Simulation summary

compound; symmetry; method; remark; ΔEf [eV/atom]; measured
LaFeSi2; Cmcm; r2SCAN meta-GGA; doubtful: it includes the strain energy of another functional's geometry; -0.55; -
FePt6V2; P-62m; DFT (PBEsol); not the ground state; -0.38; -
Mo2STe3; C2/m; PET-OMAD-S (machine-learned potential); doubtful: it includes the strain energy of another functional's geometry; -0.40; -
SSe7TaW3; Cm; HSE06+D3(BJ); -; -0.74; -
Sb5Sc6Te; C2/m; HSE06 hybrid DFT; doubtful: it includes the strain energy of another functional's geometry; -1.19; -
α-cristobalite BeF2; P41212; SevenNet-l3i5+D3(BJ) (machine-learned potential); -; -3.27; BeF2 (phase not stated): formation enthalpy -1014 kJ/mol, or -3.503 eV/atom (298 K)
Sc10SbAs7Se2; Pm; PET-OMAD-S (machine-learned potential); -; -1.46; -
AlGaNiY; Cmc21; DFT-LDA; doubtful: it includes the strain energy of another functional's geometry; -0.69; -
BaIrO6Sr2; C2/m; MS0; doubtful: it includes the strain energy of another functional's geometry; -2.08; -
AuBaMg2Zn; I4mm; PBEsol+D3(BJ); doubtful: it includes the strain energy of another functional's geometry; -0.32; -
AlB3N2P2; Cm; SevenNet-0+D3(BJ) (machine-learned potential); -; -0.35; -
In3Rh2; P-3m1; DFT-LDA; doubtful: it includes the strain energy of another functional's geometry; -0.37; -